crystal  space group  functional  result
La4AuSn8  Pmm2  r²SCAN  mean Bader charge on lanthanum atoms 1.44 e; mean Bader charge on gold atoms -1.21 e; mean Bader charge on tin atoms -0.57 e
NbVPd2  P4/mmm  r²SCAN  mean Bader charge on niobium atoms 0.96 e; mean Bader charge on vanadium atoms 0.86 e; mean Bader charge on palladium atoms -0.91 e
Ir₅Al₆  Immm  r²SCAN  mean Bader charge on iridium atoms -2.64 e; mean Bader charge on aluminum atoms 2.20 e
C₁₁H₈Br₃HgN₃O  C2/m  r2SCAN+rVV10  mean Bader charge on mercury atoms 0.75 e; mean Bader charge on carbon atoms 0.38 e; mean Bader charge on oxygen atoms -1.21 e; mean Bader charge on nitrogen atoms -1.31 e; mean Bader charge on hydrogen atoms 0.14 e; mean Bader charge on bromine atoms -0.30 e
La₅Co₂  C2/c  r²SCAN  mean Bader charge on lanthanum atoms 0.67 e; mean Bader charge on cobalt atoms -1.68 e
La₄P₂TeSe  P2/m  r2SCAN+rVV10  mean Bader charge on lanthanum atoms 1.62 e; mean Bader charge on phosphorus atoms -1.86 e; mean Bader charge on tellurium atoms -1.34 e; mean Bader charge on selenium atoms -1.41 e
SrRhC₂  P4₁  r²SCAN  mean Bader charge on strontium atoms 1.46 e; mean Bader charge on rhodium atoms -0.05 e; mean Bader charge on carbon atoms -0.71 e
PbYbCuSe₃  Pnma  r²SCAN  mean Bader charge on lead atoms 1.06 e; mean Bader charge on ytterbium atoms 1.70 e; mean Bader charge on copper atoms 0.34 e; mean Bader charge on selenium atoms -1.03 e